cubic InMo3 (Fm-3m, #225) | PBE | formation energy: 0.39 eV/atom
orthorhombic Bi2BrISe2 (Pmn21, #31) | PBEsol | formation energy: -0.56 eV/atom